Computed values

compound & case & theory & remark & size of the quadrupole coupling C_Q of ²H (mean over 30 sites) [MHz] & size of the quadrupole coupling C_Q of ²H (lowest of 30 sites) [MHz] & size of the quadrupole coupling C_Q of ²H (highest of 30 sites) [MHz] & scatter (1σ) of the size of the quadrupole coupling C_Q of ²H (over 30 sites) [MHz] & size of the quadrupole coupling C_Q of ²H (mean over the 7 sites where it's bonded to 1 Ga) [MHz] & size of the quadrupole coupling C_Q of ²H (mean over the 3 sites where it's bonded to 2 Ga) [MHz] \\
\hline
amorphous indium gallium zinc oxide with an atomic ratio of In:Ga:Zn = 2:3:1 & H on metal at an O vacancy holding one H (charge -1; with two electrons trapped on metals) & r²SCAN & such values missed their lab check, which had only other elements; a learned potential made the glass; some sites may ionize in a larger cell; some sites aren't minima in HSE06; some sites include a lasting rearrangement of the glass; most sites are probably less stable than at charge +1 & 0.066 & 0.033 & 0.110 & 0.020 & 0.078 & 0.090 \\